Simulation summary

hexagonal Cs6YSc2As3Se3 (P-62m)
functional: GGA-PBEsol
V/N: 40.0 Å³/atom